DFT results

crystal, functional, vertical position of Sb above the clean surface's outermost atoms [Å], Sb displacement from the ideal lattice site [Å], Sb–Mo NN distance [Å], QTAIM charge of Sb [e], maximum host-atom displacement [Å]
Mo(110) with one Mo atom 4.4 Å below the surface replaced by Sb, rev-vdW-DF2, -4.37, 0.00, 2.78, -0.33, 0.09